* K at the Σ7 (321)[-111] symmetric tilt grain boundary in fcc Au, one solute atom per 0.95 nm²: DFT (PBEsol) (remark: the same calculation in r2SCAN missed its lab check) solute segregation energy to the lowest-energy site from a substitutional site in bulk Au (negative if bound) -0.97 eV